Within r2SCAN meta-GGA, Ca2Rh2Ga3 in C2/m is found to have a resistivity times mean free path along worst axis of 32.7 ×10⁻¹⁶ Ω m².